Na3ScCl6 (P1) was studied in r2SCAN+rVV10, where its ρ equals 2.21 g/cm3, its energy above the convex hull of competing phases equals 31 meV atom⁻¹ and its cohesion energy equals 3.82 eV/atom. the Zr3Ta2BeGa3 (21-30) surface (P63/mcm) was studied in PBEsol, where its E_vac − E_F equals 4.43 eV. Within r2SCAN, Rb15In7Ir8O30 (C2/m) is found to have a net magnetization of 0.00 μB per atom. SrSi (P21/c) was studied in r2SCAN, where its ρ equals 3.49 g/cm3, its energy above the convex hull of competing phases equals 77 meV atom⁻¹ and its cohesion energy equals 3.70 eV/atom. Experimentally, SrSi (Cmcm) has a density of 3.49 g/cm³ (X-ray). Within HSEsol, Mg8AlTe6Se3 (P1) is found to have a theoretical E_g of 1.17 eV. iridarsenite (IrAs2) (P21/c) was studied in r2SCAN, where its formation energy per atom equals -0.56 eV/atom. Within r2SCAN+rVV10, KSbO2 (C2/c) is found to have an average volume per atom of 18.1 Å³/atom. Within HSE06, as a correction to r2SCAN+rVV10, the NaAs4S6Br (011) surface (C2/m) (remark: a learned potential puts a cut that couldn't be used 0.10 J/m² lower) is found to have an ionisation energy (IE) of the most stable crystal face calculated with HSE06 of 6.51 eV and an E_vac − E_C (HSE06) of 4.33 eV. the Sr3Al3Ge2SbO14 (10-10) surface (P321) was studied in r2SCAN, where its surface energy σ equals 1.12 J/m2. Within r2SCAN+rVV10, the ordered AgAlTe1.5Se0.5 (110) surface (C2) is found to have a surface energy σ of 0.45 J/m2. Within r2SCAN, HfCo2Si2 (I4/mmm) is found to have a transport spin polarization (negative if minority spins dominate) of 0.00 %, a minimum plasma energy ħω_p over all directions of 3.77 eV, a largest principal value of the plasma frequency tensor of 5.68 eV, a bulk resistivity times mean free path, ρ_0λ of 12.8 10⁻¹⁶ Ω m², a best-axis resistivity scaling figure of merit ρ_0 × λ of 8.5 10⁻¹⁶ Ω m² and a ρ_0λ along the worst transport axis of 17.2 10⁻¹⁶ Ω m². MnTi3O8 (P2) was studied in r2SCAN+U, where its shear modulus equals 110 GPa and its E equals 284 GPa. Si2O3Cl2 (R-3) (carriers: electrons) was studied in HSE06, where its minimum vertical separation between the two lowest conduction bands near the CBM (HSE06, up to 5 eV) equals 1.03 eV. the CuAu3Be4 (0001) surface (R3) was studied in r2SCAN, where its surface energy σ equals 1.32 J/m2. LaWSbO6 (Pna21) was studied in r2SCAN, where its formation energy per atom equals -2.50 eV/atom. The (0001) surface of LiTlBaMgMoO4(PO4)2 (P-3) was studied in band alignment in G0W0 (on r2SCAN's bands), where its ionization energy (G0W0) equals 10.63 eV and its E_vac − E_CBM (G0W0, most stable face) equals 5.65 eV. W3Mo3C4 (P63cm) (no spin) was studied in r2SCAN, where its formation energy per atom equals 0.01 eV/atom. Within HSE06, BaSr2Ti2O7 (I4/mmm) is found to have a net magnetization of 0.00 μB per atom. Ba2In2Te3 (R-3m) was studied in r2SCAN+rVV10, where its shear modulus equals 18 GPa and its E equals 44 GPa. K4Y5Bi4Se2 (P-3m1) (spin-paired calculation) was studied in r2SCAN+rVV10, where its average volume per atom equals 38.1 Å³/atom. the Tl2Ag5In5(SO4)12 (011) surface (P2/m) was studied in r2SCAN (remark: perhaps lowered by a distortion), where its surface energy σ equals 0.46 J/m2. Fe2Cr3O12 (Pbcn) was studied in r2SCAN+U+rVV10, where its average volume per atom equals 14.2 Å³/atom. Within r2SCAN+rVV10, CdBe2Se3 (Fdd2) is found to have a formation energy per atom of -0.82 eV/atom. Pd3As2 (Ibam) was studied in r2SCAN, where its ρ equals 9.33 g/cm3, its energy above the convex hull of competing phases equals 17 meV atom⁻¹, its cohesion energy equals 3.96 eV/atom and its density of states at the Fermi energy equals 0.38 per eV per atom.